formula; space group; system; functional; E_f [eV per atom]
Ti5Se4; I4/m; no spin; r2SCAN; -1.18